C14H12BrNO (space group P21) was studied in r2SCAN+rVV10, where its ΔHf equals -0.08 eV per atom. K2CuMnBr6 (space group I4/m) was studied in r2SCAN+U+rVV10, where its ΔHf equals -1.28 eV per atom. Within r2SCAN+rVV10, SrYCuSe3 (space group P21/m) is found to have a ΔHf of -1.79 eV per atom. Within r²SCAN, RhAu2Sn4 (space group C2/m) is found to have a ΔHf of -0.24 eV per atom.